Calculated properties

* K2CeAg2S4 (C2/m), -1.5% uniaxial strain along [001]: DFT-r2SCAN maximum first-shell bond length around cerium 2.785 Å, average transverse strain 0.358 %